Computed values

IrInO₄ (No. 14), (001) slab, 7.8 Å thick film / GGA-PBEsol / surface energy σ: 1.5 J/m^2
AgCuIn₂S₄ (No. 121), (100) slab, 11.3 Å thick film / PET-OMat-S (machine-learned potential) / surface energy σ: 0.8 J/m^2
CaAg₂TeSe₄ (No. 74), (110) slab, 5.7 Å thick film / r2SCAN+rVV10 (remark: doubtful: it includes the strain energy of another functional's geometry) / surface energy σ: 0.3 J/m^2
LaGa₃Al (No. 107), (100) slab, 6.7 Å thick film / r²SCAN / surface energy σ: 0.7 J/m^2